Computed values

Calculations on adsorbed HF on clean TiN(100) (coverage 0.86 per nm², reacted: split into F (on Ti) and H (on Ti), 1 F-H bond opened) with RPBE yield a shortest bond from adsorbate F to surface Ti of 1.83 Å.

Calculations on MoF6 on the bare (001) surface of TiSi2 in the C54 structure (associative (non-dissociative) adsorption at 0.64 nm⁻²) with rev-vdW-DF2 (remark: the slab relaxes otherwise than in r2SCAN+rVV10; partly dissociated, with a bond stretched by over 18%; the thin slab distorts; the surface is metastable, as it has a lower form; at best metastable, as a reacted form is lower in r2SCAN+rVV10; a bond of the surface opens) yield a shortest bond from adsorbate F to surface Ti of 1.93 Å.